Calculated properties

According to GGA-PBEsol, Ba2Sr2P2O (I4/mmm) has a V/N of 27.6 Å3/atom.
According to r2SCAN+rVV10, V2OH4 (C2/m) has a V/N of 6.9 Å3/atom.